3R-CuScO2; BLYP; B0 124 GPa
half-Heusler MgPdSb; PET-OMAD-S (machine-learned potential); B0 84 GPa